First-principles data

- Cs4ClBr3 (space group Pm-3m): r2SCAN frequency of the lowest Γ-point optical mode (negative values denote imaginary frequencies) 23.59 cm^-1, orientationally averaged electronic relative permittivity εr,∞ 2.411, static refractive index n(0) averaged over directions 1.553, birefringence Δn (ne − no) 0.000
- TiGeO4 (space group F-43m): PBEsol (remark: doubtful: the cell and its end members may not have kept one structure) enthalpy of mixing ΔH_mix from the Fd-3m end members TiO2 and GeO2 -57.17 meV atom⁻¹